Computed values

| Formula | Symmetry | Theory | Remark | Result |
|---|---|---|---|---|
| KN₂Ta | Pna2₁, No. 33 | r²SCAN+rVV10 | - | compression modulus 61 GPa |
| Pb(OH)₂·H₂O | P4bm, No. 100 | r²SCAN+rVV10 | - | volume 9.2 Å^3/atom |
| ThCH | C2/m, No. 12 | r2SCAN meta-GGA | - | ΔEf -0.55 eV per atom |
| Sr3CoMnO7 | I4mm | r2SCAN meta-GGA | the magnetic order is undecided | magnetization M 0.00 μB per atom |
| FeNa₄O₅ | I4, No. 79 | r²SCAN+U | - | volume 12.1 Å^3/atom |
| NaCa₂CmSe₄ | I4/mmm, No. 139 | r2SCAN meta-GGA | - | largest atom-resolved magnetic moment 6.75 Bohr magnetons; magnetization 0.00 T; energy of the lowest non-ferromagnetic order relative to the ferromagnetic state -2 meV per magnetic atom |
| BBeLiN₂ | Cmme, No. 67 | r²SCAN+rVV10 | - | volume 9.8 Å^3/atom |
| Br₅MnPdRb | P2₁/m, No. 11 | r²SCAN+U+rVV10 | - | mass density 4.45 g/cm3 |
| BaAg2S2 | P-3m1 | HSE06 hybrid DFT | - | ΔEf -1.03 eV per atom |
| F₆KMoV | F4̄3m, No. 216 | HSE06 hybrid DFT | - | largest atom-resolved magnetic moment 2.27 Bohr magnetons; magnetization 0.00 T |
| HfIr₂NbSi₂ | P2₁/m, No. 11 | r2SCAN meta-GGA | - | volume 15.2 Å^3/atom |
| Hf₄MgS₅ | P6₃/mmc, No. 194 | HSE06 hybrid DFT | - | calculated band-gap energy 0.00 eV |
| C₂FeGd | Amm2, No. 38 | r2SCAN meta-GGA | - | mass density 7.76 g/cm3; cohesive energy 6.21 eV per atom |
| LiYbSb | Pnma | r2SCAN meta-GGA | - | magnetization M 0.00 μB per atom |
| Be₄CaO₅ | Cmc2₁, No. 36 | r2SCAN meta-GGA | - | magnetization M 0.00 μB per atom |
| Na₆OTe₂ | P3̄m1, No. 164 | DD-r²SCANH with spin-orbit coupling | - | calculated band-gap energy 3.07 eV |